Simulation summary

Compound  Case  Method  Remark  Mean polar displacement of Ti along a [Å]  Mean polar displacement of Ti along b [Å]  Mean polar displacement of Ti along c [Å]
(Na, Ta) co-substituted perovskite SrTiO3 (2 Na on Sr sites and 2 Ta on Ti sites per 8 formula units)  single SQS realization, lattice and atoms fully relaxed at zero pressure, Cm, axes apc ≤ bpc ≤ cpc  r²SCAN+rVV10  not checked against measurements; omits the quantum motion that keeps real SrTiO3 non-polar; includes local shifts around the defects  0.086  0.062  0.062